Calculated properties

crystal; case; functional; remark; solute contribution to the specific grain boundary resistance [fΩ m²]; area-normalized resistance [fΩ m²]; electron reflection coefficient R (mean) [%]; G/A (Landauer) [×10¹⁵ S/m²]
CsCl-type NiAl bicrystal with Sn-for-Ni substitution at its Σ5 (310)[001] symmetric tilt boundary; GB solute coverage = 1.29 atoms nm⁻²; PBEsol + Landauer transport; "the same calculation in r2SCAN missed its lab check on pure metals' clean boundaries; may not be converged"; 0.085; 0.641; 39.2; 0.6119
F at the Σ7(321)[-111] symmetric tilt GB in bcc Mo; interstitial dopant, areal concentration 2.69×10¹⁸ m⁻²; PBEsol + Landauer transport; "the same calculation in r2SCAN missed its lab check on pure metals' clean boundaries; may not be converged"; 0.214; 0.952; 54.0; 0.5668